Relaxed structures from a DFT study of the aqueous cleavage of the Si-Si bond of Si(SiH3)2F-SiH3 (a cluster model of silicon) by water (helped by H3PO4); 3 further explicit waters

They can include metastable forms and fragments. Learned potentials proposed many of the starting structures.

The reactants' complex (1 F, 20 H, 8 O, 1 P and 4 Si atoms, singlet), relaxed in B3LYP-D4 in a continuum of water:
34
pbc="F F F"
F 0.673 1.465 3.874
Si 0.396 1.086 2.262
Si -1.582 -0.174 2.29
Si 0.192 3.174 1.209
Si 2.289 -0.144 1.628
O -2.059 -3.23 -0.437
O 0.77 -0.661 -2.319
P -0.001 0.534 -1.645
O -0.001 0.426 -0.161
O 0.656 1.82 -2.248
O -1.438 0.628 -2.263
O 3.192 2.215 -1.853
O -3.261 -0.912 -1.314
O 0.594 -2.94 -1.13
H -2.633 0.431 1.432
H -2.125 -0.25 3.677
H -1.337 -1.566 1.833
H -1.069 3.27 0.432
H 1.335 3.429 0.296
H 0.182 4.262 2.229
H 1.932 -1.527 1.219
H 3.015 0.506 0.507
H 3.249 -0.252 2.766
H -2.147 0.009 -1.86
H -2.141 -3.286 0.529
H 0.702 -1.557 -1.831
H 3.736 1.823 -2.556
H 1.649 1.943 -2.082
H 3.47 1.76 -1.041
H -2.465 -4.046 -0.773
H -3.66 -0.499 -0.532
H -2.861 -1.754 -0.985
H 1.094 -2.906 -0.299
H -0.346 -3.078 -0.858

The products' complex (1 F, 20 H, 8 O, 1 P and 4 Si atoms, singlet), relaxed in B3LYP-D4 in a continuum of water:
34
pbc="F F F"
F 2.184 -1.344 -1.341
Si 0.584 -1.651 -1.629
Si 0.16 -3.772 -0.694
Si 0.259 -1.383 -3.944
Si -3.211 0.055 -1.824
O -0.278 -0.479 -0.873
O 1.617 0.596 2.51
P 0.049 0.678 2.446
O -0.327 2.083 1.835
O -0.583 -0.462 1.72
O -0.427 0.728 3.927
O 0.593 2.513 5.486
O 2.765 1.057 0.236
O 0.361 2.152 -0.703
H 1.015 -4.796 -1.349
H 0.45 -3.749 0.763
H -1.268 -4.121 -0.906
H 0.429 0.046 -4.315
H 1.248 -2.205 -4.688
H -1.111 -1.827 -4.305
H -4.603 0.323 -2.273
H -2.278 0.658 -2.806
H -3.011 -1.411 -1.76
H -0.426 -0.516 0.121
H -3.02 0.665 -0.488
H 2.1 0.749 1.62
H 1.564 2.485 5.465
H -0.011 1.444 4.524
H -0.106 2.193 0.855
H 0.365 3.413 5.2
H 2.79 0.228 -0.274
H 2.069 1.59 -0.208
H 0.014 2.798 -1.337
H 0.043 1.263 -0.99

An intermediate (1 F, 20 H, 8 O, 1 P and 4 Si atoms, singlet), relaxed in B3LYP-D4 in a continuum of water:
34
pbc="F F F"
F 1.237 -1.055 -0.129
Si -0.682 -1.542 -0.755
Si -0.043 -3.594 0.19
Si 0.231 -0.936 -2.833
Si -2.918 -2.072 -1.463
O -1.057 -0.255 0.344
O 2.16 1.699 2.473
P 0.742 1.608 2.915
O -0.188 2.733 2.344
O 0.072 0.22 2.642
O 0.7 1.793 4.48
O -0.643 2.419 -0.195
O 2.729 0.863 0.102
O 1.798 2.74 -1.382
H 1.219 -4.119 -0.398
H 0.171 -3.417 1.653
H -1.08 -4.653 0.022
H 1.498 -1.661 -3.125
H -0.701 -1.201 -3.966
H 0.529 0.522 -2.841
H -3.853 -2.509 -0.38
H -3.629 -0.972 -2.188
H -2.839 -3.214 -2.425
H -0.304 0.035 1.717
H -2 -0.185 0.559
H 2.562 1.205 1.045
H -0.382 2.684 1.346
H -0.181 1.752 4.893
H -1.449 2.828 -0.546
H -0.818 1.448 -0.163
H 2.091 0.049 -0.02
H 2.404 1.603 -0.532
H 1.764 2.477 -2.316
H 0.861 2.705 -1.068

An intermediate (1 F, 20 H, 8 O, 1 P and 4 Si atoms, singlet), relaxed in B3LYP-D4 in a continuum of water:
34
pbc="F F F"
F 1.678 -0.69 -1.565
Si -0.035 -0.173 -1.869
Si 0.332 -0.135 -4.189
Si -0.914 -2.174 -0.997
Si -2.336 0.714 -2.176
O 0.4 1.183 -0.866
O 1.786 1.037 1.186
P 1.433 -0.068 2.205
O 0.073 -0.71 1.84
O 2.499 -1.169 2.268
O 1.422 0.552 3.63
O -0.452 2.356 3.841
O 3.011 -2.254 0.09
O -1.89 0.867 1.958
H 1.464 -0.959 -4.706
H -0.905 -0.593 -4.888
H 0.578 1.266 -4.642
H -1.545 -2.91 -2.134
H 0.063 -3.107 -0.37
H -2.003 -1.933 -0.009
H -2.515 1.797 -3.198
H -3.318 -0.344 -2.574
H -2.91 1.308 -0.917
H 2.729 -1.66 1.348
H -0.311 1.81 -0.67
H 1.221 1.085 0.291
H -0.156 3.258 3.633
H 0.729 1.282 3.771
H 2.506 -1.71 -0.569
H -0.87 2.418 4.716
H 2.612 -3.138 0.051
H -1.523 1.553 2.56
H -2.095 1.318 1.122
H -0.758 -0.077 1.829

An intermediate (1 F, 20 H, 8 O, 1 P and 4 Si atoms, singlet), relaxed in B3LYP-D4 in a continuum of water:
34
pbc="F F F"
F 1.2 -1.188 0.082
Si -0.502 -1.532 -0.654
Si -0.142 -3.75 0.055
Si 0.27 -0.843 -2.765
Si -2.775 -1.909 -1.484
O -1 -0.318 0.495
O 2.206 1.788 2.408
P 0.803 1.717 2.907
O -0.148 2.81 2.31
O 0.13 0.317 2.733
O 0.82 1.987 4.459
O -0.712 2.343 -0.183
O 2.717 0.814 0.098
O 1.697 2.565 -1.44
H 1.197 -4.286 -0.32
H -0.23 -3.794 1.544
H -1.163 -4.701 -0.469
H 1.748 -0.73 -2.916
H -0.216 -1.8 -3.8
H -0.31 0.488 -3.106
H -3.766 -2.311 -0.431
H -3.418 -0.747 -2.18
H -2.793 -3.024 -2.482
H -0.265 0.07 1.825
H -1.951 -0.313 0.688
H 2.563 1.214 1.028
H -0.386 2.702 1.326
H -0.044 1.958 4.906
H -1.531 2.727 -0.533
H -0.881 1.376 -0.08
H 2.117 -0.004 0.054
H 2.342 1.502 -0.577
H 1.66 2.321 -2.378
H 0.762 2.55 -1.118

An intermediate (1 F, 20 H, 8 O, 1 P and 4 Si atoms, singlet), relaxed in B3LYP-D4 in a continuum of water:
34
pbc="F F F"
F 1.59 -1.457 0.006
Si 0.568 -1.464 -1.294
Si 1.835 -0.741 -3.139
Si -0.384 -3.619 -1.355
Si -3.27 -1.277 0.512
O -0.581 -0.31 -1.019
O 0.902 1.423 3.097
P -0.594 1.256 2.725
O -1.145 2.228 1.731
O -0.766 -0.235 2.275
O -1.261 1.441 4.151
O -0.374 2.242 -0.673
O 2.594 0.89 1.298
O 2.183 2.761 -0.715
H 3.002 -1.638 -3.337
H 0.982 -0.767 -4.354
H 2.314 0.647 -2.903
H 0.681 -4.609 -1.662
H -1.003 -3.951 -0.047
H -1.413 -3.665 -2.424
H -4.472 -0.356 0.529
H -3.59 -2.098 -0.721
H -3.678 -2.266 1.584
H -1.506 -0.461 1.592
H -1.366 -0.548 -0.408
H 1.593 1.2 2.348
H 0.607 2.496 -0.706
H -2.231 1.524 4.138
H -0.68 2.286 0.316
H -0.427 1.256 -0.906
H 2.341 0.044 0.885
H 2.512 1.558 0.579
H 2.586 2.532 -1.569
H 2.451 3.677 -0.534

An intermediate (1 F, 20 H, 8 O, 1 P and 4 Si atoms, singlet), relaxed in B3LYP-D4 in a continuum of water:
34
pbc="F F F"
F 2.088 -1.173 -1.962
Si 0.463 -0.89 -1.938
Si -0.268 -0.506 -4.147
Si -0.482 -2.772 -0.869
Si -2.313 2.187 -1.56
O 0.356 0.499 -1.047
O 1.587 0.921 1.125
P 1.276 -0.122 2.232
O -0.009 -0.891 1.872
O 2.436 -1.11 2.429
O 1.159 0.623 3.588
O -0.919 2.19 3.568
O 3.576 -2.027 0.378
O -1.956 0.598 1.481
H 0.078 -1.671 -5.001
H -1.744 -0.337 -4.127
H 0.364 0.721 -4.696
H -0.754 -3.805 -1.905
H 0.449 -3.34 0.136
H -1.766 -2.395 -0.227
H -1.971 2.768 -2.92
H -3.643 1.543 -1.907
H -2.824 3.447 -0.885
H 2.905 -1.484 1.571
H -0.535 1.051 -1.098
H 1.103 0.777 0.226
H -1.45 2.2 4.382
H 0.37 1.265 3.648
H 3.136 -1.731 -0.44
H -0.7 3.121 3.392
H 4.487 -1.695 0.314
H -1.749 1.306 2.133
H -1.879 1.019 0.589
H -0.871 -0.289 1.665
